BaPd8P2 (barium palladium phosphide) (space group C2/m), (001) facet, 22.5 Å thick by r2SCAN → work function 4.73 eV
Ta-Au-Cu compound TaAu2Cu (space group P4mm), (110) facet, 8.1 Å thick by r²SCAN+SOC → density of electronic states g(E) within roughly 0.2 eV on either side of the Fermi level 0.668 states/eV per atom
Cd2MgS2Se(100) surface (space group Imm2), 10.4 Å thick by PBEsol+D3 → calculated band-gap energy 1.84 eV
Pt-Pd-Au compound PtPd9Au2 (space group P4/mmm) by r2SCAN → length of lattice vector a 3.950 Å, c-axis lattice parameter 11.80 Å
Ca4IrZn (space group C2/c), (001) surface, 8.2 Å film by LDA → E_surf 1.14 J m-2
Sr-Y-Au-Al compound SrYAu2Al2 (space group Pmn2_1) by HSE06 (remark: doubtful: it includes the strain energy of another functional's geometry) → SrAuAl–YAuAl mixing energy (Pnma endmembers as reference) 42.08 meV atom⁻¹
Tb-Cu-In compound TbCu4In (space group F-43m), substitutional palladium impurity at the copper site (Pd_{Cu}), site fraction 1/16 by PBEsol → length of lattice vector a 7.157 Å, average distance from the impurity site to the 6 nearest atoms 2.595 Å, per-atom volume change ΔV/V_0 0.994 %
Y-Zn-Ga compound YZnGa2 (space group P4/mmm), neutral vacant yttrium site (Va_{Y}), cell size N_atoms = 32 by r2SCAN → average outward breathing displacement of the defect's nearest neighbours -0.160 Å, max. displacement of host atoms 0.190 Å
Li2BaSrBi2 (space group P-3m1), (11-20) surface, 4.9 Å film by PBEsol → electron affinity χ 2.60 eV
CoSb2-type rhodium diphosphide(100) surface, 10.6 Å thick by PBEsol → electron affinity χ 5.20 eV
K2PbHgCl6 (space group R3), Ba substituting for K (site 2 of 2), 1 in 6 by r²SCAN+rVV10 → total magnetization of the cell 1 μB, maximum spin magnetic moment on a single atom 0.405 μB
Ga3Al5PAs7 (space group Pm), neutral Al vacancy (site 2 of 5), 32-atom cell, from the pure elements by r2SCAN → formation energy 4.88 eV
MnFeS3 (manganese iron sulfide) (space group P2_1/m), (100) facet, 11.1 Å thick by r2SCAN (remark: doubtful: the cell isn't fully relaxed) → magnetic moment per atom 1.29 μB per atom
Ta-V-Rh compound Ta3V3Rh2 (space group R32), (10-10) facet, 8.0 Å thick by PBEsol → E_surf 3.06 J m-2
Hg-Sn-Bi compound HgSnBi2 (space group Fm-3m) by HSE06 → density of electronic states g(E) within roughly 0.4 eV on either side of the Fermi level 0.573 states/eV per atom
Sc-Zr-Ru-Ag compound ScZrRuAg (space group P4mm), (110) facet, 6.7 Å thick by PBEsol → density of electronic states g(E) within roughly 0.2 eV on either side of the Fermi level 0.734 states/eV per atom